Within LDA, Al replacing Hg in BeHgS$_2$ (space group P-4m2) (substituted fraction x = 1/8) (remark: doubtful: it includes the strain energy of another functional's geometry) is found to have a substitution energy of -0.81 eV.
Within SevenNet-0 (machine-learned potential), Pd$_3$AuZn (space group C2/c) (remark: without LO-TO splitting) is found to have a top optical phonon of 172 cm-1.
Ca4BiTe2Br (space group Cccm) was studied in r2SCAN+D4 (remark: doubtful: it includes the strain energy of another functional's geometry), where its energy of formation equals -1.73 eV/atom.
Within r²SCAN, a neutral Te-on-Ga antisite in BaGa2Se2Te2 (space group Cccm) (42-atom cell) is found to have a mean outward shift of the defect site's first shell of neighbours of 0.278 Å and a largest shift of a host atom of 0.618 Å.
Ba2Pd6SnSb (space group C2/m) was studied in GAM, where its density of states within about 0.4 eV of the Fermi level equals 0.454 states/eV per atom.
A neutral vacancy on the H sublattice (site 1 of 2) in Li$_2$H$_4$O$_2$BrI (space group Pmm2) (periodic cell with 40 atoms) was studied in LDA, where its net spin moment of the cell equals 1 μB and its largest spin moment on one atom equals 0.266 μB.
Te replacing As in Ga$_7$AlP$_6$As$_2$ (space group Cmm2) (substituted fraction x = 1/4) was studied in LDA (remark: doubtful: it includes the strain energy of another functional's geometry), where its substitution energy equals 1.29 eV.
Ga substituting for Sn in a sheet of ZrTi2Sn2Se10 (1 in 6) was studied in HSE, where its calculated widest gap near the Fermi level equals 0.759 eV and its calculated gap between filled and empty levels equals 0.000 eV.